Computed values

fluorinated MgO(111), with 13.1 F per nm², top Mg atom (originally bonded to 3 O and 3 F), 1.22 nm² cell / r²SCAN+rVV10 / atomic charge of Mg from Bader analysis: 1.76 e / bond length from the Mg atom to its nearest bonded surface atom: 1.96 Å